| Formula | Symmetry | System | Functional | Remark | Result |
|---|---|---|---|---|---|
| Fe$_4$HfSc | F-43m | - | GGA-PBEsol | - | mean density of states in a window of roughly ±0.4 eV centred on E$_F$ 0.841 states/eV per atom; near-E$_F$ spin polarization 2.26 %; largest local spin magnetic moment μ$_{spin}$ 1.667 μ_B |
| Mo$_3$TiTe$_8$ | Pm | Bi on the Te site (site 3 of 8), 6.25% Bi | PBE+D3(BJ) | - | mean density of states in a window of roughly ±0.4 eV centred on E$_F$ 0.484 states/eV per atom |
| Al$_2$ZnNi$_2$Fe | Pm | - | GGA-PBE | - | mean density of states in a window of roughly ±0.4 eV centred on E$_F$ 0.611 states/eV per atom; near-E$_F$ spin polarization -11.93 %; largest local spin magnetic moment μ$_{spin}$ 0.784 μ_B |
| Zn$_2$CaSi$_2$ | Imm2 | neutral native Si interstitial, 25-atom cell | optB88-vdW | - | mean density of states in a window of roughly ±0.4 eV centred on E$_F$ 0.271 states/eV per atom |
| TiSSe | P3m1 | Sb on the Se site (site 2 of 3), 16.7% Sb | LDA (VWN) | - | mean density of states in a window of roughly ±0.4 eV centred on E$_F$ 0.350 states/eV per atom |
| Hf4S2Se3Te3 | P3m1 | neutral Hf vacancy (site 4 of 4), 36-atom cell | vdW-DF-cx | - | mean density of states in a window of roughly ±0.4 eV centred on E$_F$ 0.183 states/eV per atom |
| PbAu$_2$P$_2$ | Cmcm | - | r²SCAN | - | mean density of states in a window of roughly ±0.4 eV centred on E$_F$ 0.328 states/eV per atom |
| Cd$_3$Pd | Pm-3m | Pt on the Pd site, 1 in 8 | RPBE | - | mean density of states in a window of roughly ±0.4 eV centred on E$_F$ 0.311 states/eV per atom |
| TaTi3Si4 | Pmmm | neutral Si vacancy (site 1 of 2), 32-atom cell | GGA-PBEsol | - | mean density of states in a window of roughly ±0.4 eV centred on E$_F$ 0.650 states/eV per atom |
| MoWNb$_2$S$_8$ | Pmm2 | - | r²SCAN | - | mean density of states in a window of roughly ±0.4 eV centred on E$_F$ 0.398 states/eV per atom |
| Ni$_2$YSi$_2$ | I4/mmm | - | MS2 | - | mean density of states in a window of roughly ±0.4 eV centred on E$_F$ 0.593 states/eV per atom |
| ZrHf$_2$Y | Pmm2 | neutral Hf vacancy (next to 6 Hf, 2 Y and 4 Zr), 32-atom cell | GGA-PBE | - | mean density of states in a window of roughly ±0.4 eV centred on E$_F$ 1.127 states/eV per atom |
| Ga$_3$Te$_4$ | I4$_1$/amd | Ge on the Ga site (6-fold site), 1 in 12 | GGA-PBEsol | - | mean density of states in a window of roughly ±0.4 eV centred on E$_F$ 0.299 states/eV per atom |
| PtMg$_2$Si | P6$_3$/mmc | neutral antisite Pt on the Si sublattice, 32-atom cell | SCAN | - | mean density of states in a window of roughly ±0.4 eV centred on E$_F$ 0.192 states/eV per atom |
| In$_2$CaSi$_2$ | P4mm | Pb on the In site (site 1 of 2), 25% Pb | GGA-PBEsol | - | mean density of states in a window of roughly ±0.4 eV centred on E$_F$ 0.218 states/eV per atom |
| Ti$_3$HfC$_3$N | R3m | Nb on the Ti site (site 2 of 3), 1 in 12 | GGA-PBE | - | mean density of states in a window of roughly ±0.4 eV centred on E$_F$ 0.214 states/eV per atom |
| TaWMo2N4 | P3m1 | B substituting for N (next to 3 Mo and 3 W), 25% B | MS2 | - | mean density of states in a window of roughly ±0.4 eV centred on E$_F$ 0.282 states/eV per atom |
| ordered Si$_{0.5}$Sn$_{0.5}$ | P3m1 | Pb on the Sn site (next to 4 Sn), 1 in 12 | GGA-PBEsol | - | mean density of states in a window of roughly ±0.4 eV centred on E$_F$ 0.180 states/eV per atom |
| Hf$_2$TiSi$_6$ | C222 | neutral antisite Si on the Ti sublattice, 36-atom cell | GGA-PBE | - | mean density of states in a window of roughly ±0.4 eV centred on E$_F$ 0.351 states/eV per atom |
| ordered Hf$_{0.25}$Zr$_{0.75}$N | Imm2 | neutral Zr vacancy (site 1 of 2), 32-atom cell | r2SCAN+SOC | - | mean density of states in a window of roughly ±0.4 eV centred on E$_F$ 0.264 states/eV per atom |
| ordered Zr$_{0.5}$Ti$_{0.5}$N | P4/mmm | neutral Zr vacancy, 32-atom cell | GGA-PBE | - | mean density of states in a window of roughly ±0.4 eV centred on E$_F$ 0.393 states/eV per atom |
| ordered Zr$_{0.6}$Ti$_{0.4}$C | C2/m | - | GGA-PBE | - | mean density of states in a window of roughly ±0.4 eV centred on E$_F$ 0.166 states/eV per atom |
| V$_4$NbSi$_3$ | I4/mcm | - | vdW-DF2 | - | mean density of states in a window of roughly ±0.4 eV centred on E$_F$ 0.851 states/eV per atom |
| Sn$_3$MoS$_8$ | R-3m | Sb on the S site (next to 3 Sn), 1 in 16 | DFT-LDA | doubtful: the average over energy may be far from the value at the Fermi level itself, and can even change the other way | mean density of states in a window of roughly ±0.4 eV centred on E$_F$ 0.363 states/eV per atom |